Simulation summary

Hf5ZrC2N4 (P-3m1) was studied in PBEsol, where its density of states within about 0.4 eV of the Fermi energy equals 0.255 states/eV per atom.
Within BEEF-vdW, Hf-site Zr (site 2 of 2) in Hf2AsP (R3m, no. 160) (site fraction 1/26) is found to have a density of states within about 0.4 eV of the Fermi energy of 0.201 states/eV per atom.
Al-site Ge in AlPd2La5 (Fmmm, no. 69) (site fraction 1/4) was studied in PBEsol, where its density of states within about 0.4 eV of the Fermi energy equals 1.188 states/eV per atom.
NbZr3Si4C8 (Pm, no. 6) was studied in r²SCAN+D3(BJ)-ATM+SOC, where its density of states within about 0.4 eV of the Fermi energy equals 0.215 states/eV per atom.